{"formula": "Tl3Mg2VF9 (thallium magnesium vanadium fluoride)", "sg": "P-3m1, trigonal", "xc": "HSE", "maximum absolute site-projected moment within V spheres [Bohr magnetons]": 2.31}